Relaxed structures from a DFT study of interstitial O near the interface of amorphous HfO2 on amorphous In3GaZn2O8

They can include metastable forms and reference structures, such as a clean host or a free molecule. Learned potentials proposed many of the starting structures, and made any amorphous part.

A periodic cell (Ga10Hf40In30O161Zn20, charge -2), relaxed in r2SCAN:
261
Lattice="11 0 0 0 11 0 0 0 26.6804" pbc="T T T"
In 1.709 9.256 0.208
O 4.445 5.895 0.344
Ga 0.864 4.057 0.737
O 4.967 0.451 0.795
O 3.413 8.268 0.811
O 10.534 5.365 0.94
In 9.663 1.821 0.961
O 0.505 7.708 1.067
Zn 4.796 2.268 1.194
Zn 6.923 7.381 1.318
O 7.274 9.556 1.324
O 7.052 5.308 1.403
O 8.91 7.349 1.588
In 9.484 9.427 1.748
Zn 6.982 0.553 1.785
O 0.573 2.599 1.921
In 4.853 9.611 1.884
O 0.627 10.188 1.882
In 1.865 0.927 1.99
O 1.976 5.05 1.975
In 3.653 6.572 2.128
In 8.898 5.239 2.329
Ga 0.734 6.423 2.397
O 9.09 0.393 2.455
O 6.357 2.384 2.533
Zn 5.964 4.238 2.512
O 3.432 2.234 2.578
O 5.42 7.665 2.703
O 9.134 3.177 2.792
O 3.083 10.417 2.969
Zn 2.983 3.901 3.373
O 2.075 7.301 3.367
O 4.587 5.092 3.5
O 5.792 10.769 3.494
O 10.503 5.898 3.669
In 1.484 9.227 3.659
Zn 4.24 0.873 3.823
Zn 7.681 2.338 3.921
O 10.21 9.085 3.863
In 10.962 3.384 3.992
O 7.872 5.63 4.225
O 0.63 1.28 4.263
In 9.895 0.12 4.461
In 5.761 6.636 4.644
In 9.217 7.372 4.635
O 1.792 3.984 4.85
O 7.274 8.116 4.914
O 7.997 0.701 4.987
In 6.614 9.987 5.251
O 3.457 1.353 5.486
O 7.022 3.094 5.671
O 9.771 3.671 5.659
O 3.826 6.944 5.681
O 1.807 9.335 5.736
Ga 8.063 4.643 5.835
In 1.5 1.119 6.208
In 2.585 5.316 6.231
O 6.291 5.526 6.344
O 4.719 9.732 6.303
O 10.607 0.028 6.502
O 9.889 7.901 6.535
Ga 3.319 8.508 6.493
Zn 5.472 3.608 6.834
Ga 4.232 0.428 6.883
Zn 0.276 9.17 6.949
In 7.597 1.436 6.962
O 7.392 10.359 7.194
O 5.53 1.591 7.418
O 3.809 4.257 7.49
O 8.773 5.297 7.46
O 0.991 5.532 7.498
In 10.556 3.971 7.659
O 2.712 0.294 7.897
O 0.824 2.236 7.91
Ga 9.122 7.036 7.922
O 9.052 2.319 8.093
Zn 6.348 6.056 8.156
O 2.817 8.098 8.232
In 10.29 0.574 8.547
O 7.519 7.549 8.746
O 6.315 4.08 8.801
O 0.467 9.753 8.842
Zn 1.455 6.732 8.974
In 6.994 9.663 9.075
Zn 2.116 1.915 9.331
O 10.382 7.016 9.279
Zn 5.39 1.3 9.412
In 4.298 4.455 9.539
In 2.619 9.782 9.504
O 4.948 10.37 9.599
O 7.256 1.202 9.716
O 9.021 10.019 9.721
In 7.997 3.349 9.752
O 10.03 4.226 9.797
O 5.26 6.427 9.821
O 3.961 2.436 9.878
O 2.639 5.637 10.226
Ga 10.483 8.79 10.235
O 10.408 1.186 10.513
O 2.296 0.435 10.731
O 1.323 8.014 10.678
Ga 9.786 5.892 10.77
In 6.999 7.054 10.991
In 3.754 7.173 11.121
In 8.505 0.546 11.25
O 1.634 2.941 11.173
O 7.99 5.244 11.17
O 6.634 9.085 11.162
O 9.146 7.646 11.332
In 10.589 3.013 11.597
O 3.533 9.137 11.592
Ga 5.137 10.117 11.571
Zn 0.746 0.372 11.835
O 8.48 2.678 11.772
In 3.546 1.905 11.921
O 4.051 4.06 12.087
In 2.02 4.766 12.093
O 10.79 9.676 12.052
O 5.419 0.88 12.235
O 10.861 5.228 12.164
O 5.397 6.746 12.545
In 1.346 8.344 12.758
Zn 8.04 4.198 12.91
O 2.578 6.571 13.149
In 9.131 8.782 13.101
O 8.072 10.688 13.056
O 10.808 1.478 13.153
Ga 4.977 5.083 13.269
O 2.608 0.982 13.564
O 5.214 9.841 13.673
O 6.392 4.082 13.811
O 1.214 3.891 13.935
O 10.719 7.494 13.856
Zn 5.87 8.03 13.996
O 7.726 7.69 14.078
Hf 6.354 0.417 14.238
Zn 3.385 10.365 14.343
O 9.213 4.56 14.402
Hf 10.981 5.575 14.366
O 2.262 8.767 14.615
Zn 9.777 0.679 14.691
Hf 1.177 2.002 14.697
O 4.309 5.289 14.998
O 5.205 1.928 15.107
Hf 3.12 6.995 15.328
O 8.07 0.441 15.417
O 0.481 10.904 15.375
Zn 8.302 6.714 15.581
O 10.429 2.391 15.668
O 4.894 7.96 15.678
Hf 5.81 3.904 15.798
O 1.495 5.869 15.797
O 2.458 2.351 16.226
O 10.017 5.951 16.23
O 5.835 10.753 16.174
O 3.113 10.711 16.295
O 7.486 2.818 16.391
Hf 9.277 3.853 16.43
O 6.942 5.466 16.377
Hf 1.371 9.721 16.705
Hf 4.342 1.2 16.867
O 7.656 7.942 17.052
O 2.434 7.818 17.183
Hf 5.815 8.928 17.206
Hf 7.806 0.936 17.347
O 4.614 3.407 17.341
O 10.791 8.287 17.402
O 0.184 4.117 17.567
Hf 0.682 6.417 17.648
O 9.492 10.705 17.684
Hf 2.075 3.331 17.909
O 9.261 2.11 18.242
O 8.672 4.68 18.189
O 5.959 1.288 18.334
Hf 7.12 6.027 18.35
Hf 9.044 8.82 18.359
O 5.336 7.395 18.451
O 4.509 9.899 18.523
O 7.224 10.032 18.493
O 1.288 10.668 18.486
O 3.383 1.871 18.691
O 2.235 5.198 18.716
O 0.925 2.158 19.114
Hf 10.505 0.593 19.246
O 5.984 4.816 19.278
Hf 10.102 3.707 19.433
Hf 5.258 3.018 19.507
O 10.735 5.888 19.485
O 8.371 7.199 19.503
Hf 3.722 8.152 19.517
O 1.596 7.734 19.746
O 9.988 9.504 20.032
Hf 5.898 10.712 20.028
Hf 2.517 0.703 20.129
O 6.859 2.509 20.53
O 9.864 1.974 20.702
O 8.734 4.509 20.686
Hf 1.579 5.795 20.666
O 4.542 1.045 20.758
O 3.708 6.564 20.761
O 2.759 9.759 20.762
O 5.107 9.038 20.925
O 0.65 0.2 21.003
O 0.527 4.015 21.034
O 4.35 3.716 21.21
Hf 9.321 6.34 21.177
Hf 0.743 9.084 21.175
O 7.413 10.705 21.26
O 2.328 1.928 21.756
O 0.134 6.983 21.851
Hf 7.527 3.564 22.039
Hf 0.33 2.175 22.122
O 8.094 7.607 22.113
O 6.452 5.294 22.358
Hf 4.439 5.475 22.378
Hf 8.314 9.554 22.513
O 2.269 5.644 22.568
Hf 4.188 2.099 22.745
Hf 3.892 9.165 22.673
O 1.958 8.542 22.753
O 10.306 9.412 22.772
O 8.863 5.34 23.047
O 4.354 0 23.182
O 6.236 2.417 23.275
O 8.956 2.65 23.274
O 4.878 7.482 23.369
O 0.598 0.692 23.711
O 3.934 3.972 23.662
O 0.49 3.273 23.83
Hf 7.226 6.666 23.938
Hf 1.417 6.895 23.869
O 7.267 8.782 24.045
O 8.644 10.928 24.176
O 3.214 1.711 24.584
Hf 9.726 4.256 24.578
Hf 7.587 1.71 24.686
Hf 10.507 10.258 24.68
O 5.645 5.617 24.82
O 3.388 9.207 24.802
O 0.049 5.886 24.938
O 6.166 0.326 25.002
O 2.899 6.368 25.055
O 0.558 8.49 25.211
Hf 1.232 1.894 25.254
Hf 4.195 0.006 25.431
O 8.589 6.054 25.426
O 8.067 3.487 25.529
Hf 3.876 4.467 25.607
Hf 4.59 7.539 25.656
Hf 7.228 9.748 25.893
O 6.672 7.564 26.031
O 10.878 0.551 26.186
O 10.632 3.114 26.201
O 9.299 9.101 26.181
O 2.221 3.518 26.291
Zn 6.76 4.719 26.265
O 5.258 9.398 26.301
O 5.276 3.308 26.403
Hf 10.091 7.106 26.359
O 2.393 0.302 26.597
O 7.993 0.945 26.654

A periodic cell (Ga10Hf40In30O161Zn20), relaxed in r2SCAN:
261
Lattice="11 0 0 0 11 0 0 0 26.6804" pbc="T T T"
In 1.828 9.192 0.219
O 4.172 5.484 0.309
O 5.264 10.761 0.396
O 5.026 4.297 0.499
O 3.543 8.121 0.707
Zn 6.011 1.561 0.78
Ga 0.86 4.066 0.776
O 10.548 5.383 0.949
In 9.605 1.823 0.967
O 0.495 7.749 1.095
O 7.073 5.348 1.581
O 8.953 7.342 1.608
Zn 6.998 7.437 1.562
O 7.452 9.607 1.569
In 9.696 9.392 1.771
O 0.768 10.199 1.843
In 1.978 0.955 1.855
O 0.59 2.568 1.898
O 1.962 5.03 2.027
In 4.894 9.446 1.96
In 3.665 6.472 2.184
O 3.575 2.156 2.438
Zn 5.843 4.023 2.379
In 8.947 5.263 2.412
Ga 0.761 6.45 2.421
O 9.296 0.387 2.488
O 6.485 2.201 2.514
Zn 7.338 0.203 2.698
O 9.183 3.186 2.776
O 5.391 7.569 2.804
O 3.177 10.379 2.849
Zn 3.042 3.736 3.335
O 2.13 7.351 3.318
O 4.615 4.995 3.496
O 5.74 10.616 3.643
O 10.56 5.929 3.708
In 1.582 9.282 3.687
Zn 4.259 0.889 3.759
O 10.315 9.089 3.885
Zn 7.79 2.488 3.97
In 0.033 3.339 3.997
O 0.695 1.266 4.297
O 7.954 5.625 4.305
In 9.981 0.103 4.551
In 5.807 6.517 4.675
In 9.287 7.383 4.696
O 1.875 3.902 4.838
O 8.002 0.643 4.888
O 7.308 8.069 4.875
In 6.615 9.867 5.418
O 3.514 1.276 5.465
O 7.072 3.081 5.675
O 9.811 3.63 5.652
O 3.865 6.887 5.698
O 1.875 9.285 5.755
Ga 8.117 4.636 5.892
In 1.561 1.195 6.239
In 2.622 5.253 6.234
O 6.327 5.473 6.394
O 4.76 9.667 6.44
O 10.679 0.037 6.545
Ga 3.357 8.437 6.542
O 9.915 7.957 6.58
Ga 4.259 0.399 6.904
In 7.641 1.419 6.936
Zn 5.507 3.576 6.892
Zn 0.358 9.175 6.992
O 7.514 10.353 7.226
O 5.581 1.555 7.41
O 3.823 4.207 7.518
O 8.839 5.315 7.473
O 1.017 5.534 7.474
In 10.591 3.977 7.68
O 2.735 0.318 7.908
O 0.857 2.264 7.938
Ga 9.147 7.063 7.952
O 9.073 2.318 8.084
Zn 6.366 6.059 8.192
O 2.831 8.085 8.282
In 10.318 0.573 8.574
O 7.533 7.565 8.75
O 6.335 4.068 8.816
O 0.51 9.76 8.877
Zn 1.462 6.719 8.977
In 7.035 9.693 9.121
O 10.416 7.02 9.295
Zn 5.423 1.313 9.426
Zn 2.138 1.941 9.363
In 2.647 9.809 9.519
In 4.312 4.456 9.571
O 4.974 10.38 9.603
O 7.289 1.172 9.719
O 9.066 10.024 9.748
In 8.021 3.342 9.756
O 10.046 4.236 9.806
O 5.271 6.427 9.827
O 3.992 2.438 9.897
O 2.643 5.641 10.236
Ga 10.52 8.794 10.266
O 10.436 1.208 10.524
O 2.316 0.458 10.748
O 1.336 8.003 10.724
Ga 9.797 5.906 10.783
In 7.005 7.066 11.013
In 3.743 7.206 11.085
O 1.654 2.965 11.2
O 8.001 5.259 11.164
O 6.651 9.098 11.186
In 8.544 0.56 11.27
O 9.163 7.659 11.338
In 10.605 3.038 11.597
O 3.54 9.161 11.595
Ga 5.147 10.13 11.573
O 8.491 2.691 11.773
Zn 0.767 0.387 11.855
In 3.558 1.923 11.941
O 4.054 4.081 12.089
In 2.026 4.796 12.116
O 10.804 9.696 12.082
O 5.432 0.897 12.237
O 10.866 5.247 12.183
O 5.374 6.781 12.534
In 1.34 8.351 12.795
Zn 8.051 4.22 12.899
In 9.125 8.796 13.105
O 8.077 10.702 13.064
O 10.801 1.51 13.153
O 2.568 6.593 13.209
Ga 4.977 5.12 13.255
O 2.596 0.996 13.575
O 5.197 9.857 13.671
O 6.396 4.122 13.792
O 10.704 7.516 13.885
O 1.214 3.931 13.962
Zn 5.858 8.051 13.993
O 7.709 7.692 14.058
Hf 6.346 0.433 14.217
Zn 3.374 10.368 14.336
O 9.198 4.599 14.41
Hf 10.972 5.601 14.383
Zn 9.753 0.722 14.675
Hf 1.162 2.034 14.689
O 2.229 8.778 14.684
O 4.305 5.309 14.992
O 5.19 1.952 15.079
O 8.052 0.474 15.405
Hf 3.127 6.995 15.351
O 0.454 10.943 15.37
Zn 8.278 6.734 15.571
O 10.415 2.429 15.672
O 4.882 7.987 15.68
Hf 5.808 3.922 15.76
O 1.481 5.918 15.849
O 2.444 2.401 16.218
O 5.821 10.771 16.162
O 9.988 5.975 16.255
O 3.09 10.736 16.287
O 7.466 2.837 16.382
Hf 9.245 3.882 16.425
O 6.925 5.484 16.378
Hf 1.341 9.747 16.658
Hf 4.312 1.23 16.823
O 7.624 7.977 17.038
Hf 5.792 8.961 17.207
Hf 7.766 0.952 17.325
O 4.635 3.441 17.331
O 2.492 7.847 17.296
O 10.786 8.313 17.368
O 0.117 4.134 17.588
Hf 0.635 6.443 17.666
O 9.458 10.713 17.655
Hf 1.995 3.34 17.904
O 8.61 4.678 18.207
O 5.904 1.293 18.278
O 9.216 2.106 18.254
Hf 7.058 6.049 18.344
Hf 9.026 8.835 18.328
O 5.293 7.416 18.439
O 4.471 9.927 18.536
O 7.207 10.058 18.528
O 1.263 10.694 18.459
O 3.332 1.901 18.653
O 2.166 5.2 18.724
O 0.859 2.157 19.112
Hf 10.452 0.587 19.228
O 5.976 4.834 19.35
Hf 5.214 3.022 19.394
Hf 10.032 3.712 19.428
Hf 3.572 8.181 19.361
O 10.665 5.893 19.5
O 8.331 7.216 19.478
O 1.467 7.74 19.738
Hf 2.462 0.674 20.048
O 10.004 9.503 19.985
Hf 5.899 10.735 20.047
O 6.813 2.41 20.426
O 3.609 6.604 20.637
O 4.483 1.063 20.699
O 9.782 1.976 20.717
O 8.694 4.535 20.726
Hf 1.514 5.801 20.651
O 2.691 9.729 20.732
O 5.069 9.095 20.945
O 0.603 0.204 20.996
O 0.468 4.018 21.038
O 4.243 3.723 21.074
Hf 9.282 6.383 21.134
Hf 0.68 9.09 21.202
O 7.324 10.675 21.406
O 2.251 1.956 21.655
Hf 7.468 3.45 21.928
O 0.094 7.008 21.866
Hf 0.284 2.162 22.068
O 7.998 7.638 22.079
Hf 4.402 5.527 22.173
O 6.414 5.184 22.366
Hf 4.096 2.178 22.541
O 2.274 5.66 22.551
Hf 3.89 9.177 22.622
Hf 8.17 9.549 22.717
O 1.957 8.593 22.838
O 10.187 9.398 22.802
O 4.098 0.112 23.112
O 6.135 2.304 23.114
O 8.89 5.412 23.075
O 4.801 7.359 23.247
O 8.794 2.647 23.303
O 4.084 4.072 23.573
O 0.569 0.676 23.709
O 0.345 3.255 23.811
Hf 7.287 6.556 23.776
Hf 1.341 6.881 23.851
O 7.328 8.563 24.322
O 8.635 10.956 24.258
O 3.107 1.96 24.488
Hf 7.374 1.699 24.639
Hf 9.631 4.222 24.584
Hf 10.482 10.255 24.7
O 6.206 10.967 24.743
O 3.908 9.243 24.84
O 10.936 5.89 24.923
O 5.808 5.804 25.021
O 2.755 6.513 25.128
Hf 4.222 0.26 25.223
Hf 1.072 1.923 25.24
O 0.564 8.509 25.244
O 7.907 3.508 25.509
Hf 3.952 3.748 25.502
O 8.46 6.161 25.515
Hf 4.522 7.371 25.486
O 5.284 2.193 25.772
Hf 7.209 9.8 26.119
O 10.822 0.582 26.215
O 10.538 3.146 26.212
O 9.278 9.137 26.244
O 2.148 3.437 26.294
O 2.454 0.265 26.446
Zn 6.985 4.975 26.379
Hf 10.085 7.112 26.377
O 6.096 8.138 26.62
O 7.832 0.985 26.652

A periodic cell (Ga10Hf40In30O161Zn20), relaxed in r2SCAN:
261
Lattice="11 0 0 0 11 0 0 0 26.6804" pbc="T T T"
O 7.923 0.978 0.012
O 4.322 5.701 0.32
In 1.723 9.309 0.32
O 4.924 0.057 0.557
Ga 0.849 4.086 0.746
O 3.425 8.221 0.719
O 10.545 5.462 0.915
In 9.636 1.847 0.97
Zn 4.985 1.913 1.091
O 0.324 7.836 1.198
O 7.53 9.641 1.437
O 6.909 5.255 1.563
Zn 6.942 7.492 1.575
O 0.537 2.664 1.944
In 9.669 9.384 1.871
In 4.791 9.501 1.943
O 0.733 10.248 1.937
O 1.95 5.032 2.008
In 3.671 6.465 2.118
Zn 7.229 0.395 2.237
In 1.776 1.004 2.32
In 8.842 5.286 2.328
Ga 0.717 6.427 2.433
O 8.755 7.465 2.409
O 9.249 0.421 2.517
O 3.509 2.183 2.45
O 6.302 2.194 2.614
O 9.076 3.205 2.743
Zn 5.93 4.066 2.656
O 5.335 7.622 2.808
O 3.123 10.412 3.034
O 2.11 7.316 3.286
Zn 2.982 3.803 3.378
O 5.824 10.632 3.51
O 4.545 5.013 3.551
O 10.556 5.747 3.689
Zn 4.379 0.903 3.79
In 1.583 9.205 3.826
Zn 7.757 2.384 3.977
In 10.925 3.523 3.994
O 10.384 9.15 3.99
O 0.692 1.336 4.254
O 7.853 5.564 4.275
In 9.963 0.157 4.563
In 9.149 7.403 4.564
In 5.73 6.554 4.719
O 1.833 3.826 4.922
O 8.005 0.656 4.97
O 7.197 8.03 5.078
O 3.538 1.369 5.423
In 6.623 9.925 5.35
O 7.021 3.046 5.673
O 9.748 3.607 5.683
O 3.831 6.871 5.788
Ga 8.04 4.616 5.869
O 1.875 9.143 5.882
In 1.573 1.431 6.206
In 2.599 5.231 6.288
O 6.244 5.415 6.386
O 4.729 9.708 6.374
O 10.749 0.121 6.529
O 9.856 7.948 6.478
Ga 3.399 8.423 6.658
Ga 4.232 0.429 6.859
Zn 5.455 3.547 6.883
Zn 0.259 9.197 6.946
In 7.618 1.426 6.983
O 7.465 10.357 7.226
O 5.55 1.549 7.429
O 8.754 5.338 7.452
O 0.968 5.578 7.47
O 3.763 4.133 7.553
In 10.515 4.025 7.693
O 2.695 0.411 7.838
O 0.844 2.364 7.946
Ga 9.096 7.104 7.881
O 9.062 2.321 8.117
Zn 6.448 6.014 8.163
O 2.987 8.096 8.471
In 10.348 0.601 8.567
O 7.514 7.587 8.738
O 6.338 4.023 8.811
O 0.515 9.746 8.855
Zn 1.358 6.698 9.01
In 7.025 9.703 9.115
O 10.339 7.042 9.251
Zn 5.401 1.304 9.433
Zn 2.099 2.076 9.394
In 2.622 9.974 9.445
In 4.345 4.436 9.587
O 4.895 10.386 9.603
O 7.266 1.146 9.727
O 9.075 10.039 9.734
In 8.009 3.336 9.787
O 10.022 4.261 9.812
O 5.328 6.38 9.761
O 3.985 2.436 9.92
O 2.666 5.648 10.185
Ga 10.501 8.79 10.262
O 10.442 1.239 10.52
In 3.739 7.383 10.619
O 2.277 0.53 10.741
O 1.245 7.889 10.734
Ga 9.77 5.932 10.779
In 6.978 7.073 11.04
O 6.569 9.094 11.139
O 1.643 3.027 11.188
O 7.979 5.27 11.171
In 8.559 0.565 11.26
O 9.134 7.678 11.336
In 10.606 3.069 11.631
O 3.448 9.153 11.585
Ga 5.08 10.131 11.58
O 8.49 2.694 11.79
Zn 0.749 0.391 11.865
In 3.547 1.956 11.962
O 4.041 4.096 12.084
In 2.037 4.869 12.076
O 10.819 9.691 12.067
O 5.405 0.895 12.232
O 10.856 5.27 12.17
O 5.247 6.826 12.457
In 1.37 8.345 12.781
Zn 8.089 4.253 12.915
O 8.046 10.675 13.026
In 9.129 8.795 13.116
O 10.792 1.509 13.161
Ga 4.979 5.165 13.212
O 2.265 6.493 13.431
O 2.588 0.997 13.571
O 5.171 9.853 13.648
O 6.404 4.166 13.752
O 1.207 3.908 13.932
O 10.684 7.57 13.925
Zn 5.809 8.03 13.94
O 7.669 7.664 14.002
Hf 6.353 0.41 14.194
Zn 3.367 10.375 14.35
O 9.256 4.645 14.4
Hf 0.068 5.653 14.378
Zn 9.773 0.725 14.693
Hf 1.171 2.05 14.689
O 2.244 8.78 14.703
O 4.332 5.319 14.971
O 5.22 1.949 15.054
O 8.072 0.422 15.388
Hf 3.117 6.968 15.371
O 0.472 10.951 15.376
Zn 8.306 6.723 15.512
O 10.419 2.426 15.684
Hf 5.84 3.914 15.719
O 4.886 7.98 15.659
O 1.521 5.846 15.939
O 5.829 10.762 16.142
O 2.467 2.412 16.213
O 7.51 2.817 16.343
O 10.026 5.988 16.262
O 3.102 10.757 16.296
Hf 9.269 3.907 16.405
O 6.986 5.452 16.357
Hf 1.357 9.751 16.649
Hf 4.35 1.235 16.813
O 7.656 7.955 17.014
Hf 5.822 8.939 17.17
Hf 7.809 0.937 17.307
O 4.702 3.418 17.314
O 2.52 7.842 17.314
O 10.812 8.309 17.366
O 0.116 4.106 17.611
O 9.505 10.692 17.648
Hf 0.632 6.437 17.682
Hf 1.999 3.323 17.904
O 8.62 4.638 18.218
O 5.956 1.281 18.279
O 9.226 2.062 18.293
Hf 7.081 6.024 18.324
Hf 9.046 8.818 18.313
O 5.314 7.389 18.399
O 4.512 9.902 18.515
O 7.244 10.04 18.498
O 1.302 10.67 18.47
O 3.371 1.902 18.655
O 2.187 5.174 18.729
O 0.892 2.128 19.123
Hf 10.49 0.554 19.238
O 5.983 4.827 19.347
Hf 3.583 8.154 19.296
Hf 5.253 2.997 19.396
Hf 10.042 3.665 19.436
O 10.671 5.864 19.513
O 8.36 7.183 19.461
O 1.459 7.713 19.716
O 10.025 9.479 19.991
Hf 5.944 10.707 20.027
Hf 2.529 0.655 20.057
O 6.836 2.41 20.479
Hf 1.524 5.771 20.621
O 3.615 6.609 20.621
O 4.54 1.027 20.699
O 9.834 1.933 20.74
O 2.753 9.684 20.698
O 8.733 4.502 20.759
O 5.157 9.057 20.907
O 0.668 0.169 21
O 0.504 3.984 21.03
O 4.275 3.658 21.089
Hf 9.307 6.358 21.129
Hf 0.728 9.069 21.176
O 7.383 10.683 21.387
O 2.332 1.904 21.697
O 0.119 6.976 21.887
Hf 7.517 3.417 21.975
O 8.024 7.656 22.03
Hf 0.362 2.131 22.074
Hf 4.406 5.45 22.106
O 6.416 5.138 22.316
O 2.296 5.595 22.498
Hf 4.178 2.128 22.631
Hf 3.983 9.1 22.561
Hf 8.231 9.548 22.679
O 2.028 8.537 22.783
O 10.245 9.399 22.808
O 4.217 0.013 23.088
O 8.841 5.403 23.102
O 4.959 7.29 23.184
O 6.214 2.324 23.254
O 8.9 2.601 23.319
O 4.105 4.064 23.589
Hf 7.131 6.608 23.638
O 0.631 0.671 23.719
O 0.457 3.231 23.804
Hf 1.433 6.85 23.778
O 7.267 8.633 24.268
O 8.635 10.916 24.292
O 3.273 1.86 24.547
Hf 9.745 4.171 24.514
Hf 7.518 1.721 24.74
Hf 10.55 10.254 24.701
O 3.871 9.135 24.784
O 0.028 5.871 24.861
O 6.164 0.175 24.989
O 2.895 6.284 24.985
O 5.883 5.838 25.084
Hf 4.136 0.083 25.234
O 8.549 6.304 25.249
O 0.677 8.489 25.235
Hf 1.208 1.868 25.284
O 8.054 3.557 25.524
Hf 3.865 4.282 25.556
Hf 4.546 7.363 25.641
Hf 7.36 9.847 26.067
O 10.818 0.606 26.198
O 10.619 3.159 26.202
O 9.398 9.15 26.219
O 2.334 0.217 26.295
O 5.313 3.121 26.323
O 2.184 3.505 26.28
Hf 10.248 7.134 26.267
Zn 6.71 4.634 26.437
O 8.27 6.73 26.647
O 5.974 8.4 26.662
